First-principles data

Sc3Ag (space group Imma) by r²SCAN → net magnetic moment μ 0.0 μB per atom